DFT results

InSc2Y2N5 (#12); SCAN+rVV10 (remark: doubtful: it includes the strain energy of another functional's geometry); formation energy from the elements: -1.70 eV/atom
Y3Sc3Al2N8 (R3m); r²SCAN+D3(BJ)-ATM; formation energy from the elements: -1.82 eV/atom
Pd2ZrMg (#123); DFT (PBEsol); formation energy from the elements: -0.66 eV/atom
SnZnCuAgSe4 (#5), C2-ordered; DFT (r2SCAN); formation energy from the elements: -0.45 eV/atom
GaFeInF6 (#5); AM05 (remark: doubtful: it includes the strain energy of another functional's geometry); formation energy from the elements: -2.15 eV/atom
SrSb4O6Br2 (#139); HSE06+D3(BJ); formation energy from the elements: -1.50 eV/atom
PdNi11Ta2Ca2 (#139); BEEF-vdW (remark: doubtful: it includes the strain energy of another functional's geometry); formation energy from the elements: -0.14 eV/atom
Ti2Sn3 (Fdd2); PET-OMat-S (machine-learned potential); formation energy from the elements: -0.15 eV/atom